Calculated properties

osmium monoboride [#187] by r2SCAN => G-modulus 233 GPa, Young's modulus 579 GPa
Ge2SbAs3 [#55] by r2SCAN => G-modulus 14 GPa, Young's modulus 35 GPa
MgBe25Te26 [#143] by r2SCAN => G-modulus 40 GPa, Young's modulus 97 GPa
LiBe2AlGe4S8Cl8 [Cc] by r2SCAN => G-modulus 7 GPa, Young's modulus 17 GPa
La6TeO12 [R-3] by r2SCAN => G-modulus 54 GPa, Young's modulus 143 GPa
NiGaSi [F-43m] by r2SCAN => G-modulus 54 GPa, Young's modulus 144 GPa
Y6FeSb2 [P-62m] by r2SCAN => G-modulus 32 GPa, Young's modulus 81 GPa
CaPt3O7 [#148] by r2SCAN => G-modulus 27 GPa, Young's modulus 74 GPa
MnOs3B8 [#194] by PBEsol => G-modulus 238 GPa, Young's modulus 579 GPa
Ti2CH2 [P-3m1] by r2SCAN+D4 => G-modulus 141 GPa, Young's modulus 341 GPa
Y5Ru2O12 [C2/m] by r2SCAN => G-modulus 74 GPa, Young's modulus 195 GPa
Na6SrCaFe4(PO4)6 [#148] by r2SCAN+U => G-modulus 26 GPa, Young's modulus 71 GPa
molybdenum sulfide selenide [#164] by r2SCAN+rVV10 => G-modulus 29 GPa, Young's modulus 74 GPa
L12 YIn3 by r2SCAN => G-modulus 28 GPa, Young's modulus 72 GPa
NiGeS [P213] by r2SCAN+rVV10 => G-modulus 89 GPa, Young's modulus 217 GPa
In2SiS [#156] by r2SCAN => G-modulus 18 GPa, Young's modulus 47 GPa
trirutile magnesium bismuthate by r2SCAN => G-modulus 70 GPa, Young's modulus 181 GPa
PrAu2Al3 [#191] by r2SCAN => G-modulus 54 GPa, Young's modulus 139 GPa
Nb9Ge2Sb [P-3c1] by r2SCAN => G-modulus 72 GPa, Young's modulus 191 GPa
La2BiTh2SbO2NH [Pmm2] by r2SCAN => G-modulus 41 GPa, Young's modulus 106 GPa
ScAsS [P3m1] by r2SCAN => G-modulus 21 GPa, Young's modulus 51 GPa
Ga2SiO5 [#2] by r2SCAN => G-modulus 98 GPa, Young's modulus 246 GPa
RbHfNOF6 [#156] by r2SCAN+rVV10 => G-modulus 9 GPa, Young's modulus 25 GPa
Hf4Ru7As6 [#229] by r2SCAN => G-modulus 91 GPa, Young's modulus 240 GPa